Task: estimate the HSE06 hybrid DFT result for the Sn<sub>Si</sub>-Cu<sub>i</sub> complex in alpha-quartz SiO<sub>2</sub> [P3<sub>2</sub>21] (charge 0, spin 1/2, about C1 symmetry, nucleus: Si with 4 O at 1.59 to 1.62 Å, 3.21 Å from the atom with the most spin) (remark: this charge is never the stable one; the isotropic part lacks core polarization).
Answer: isotropic HFCC of ²⁹Si -3.54 MHz and A<sub>dip</sub>(²⁹Si) (A∥ = A<sub>iso</sub> + 2A_dip) -1.26 MHz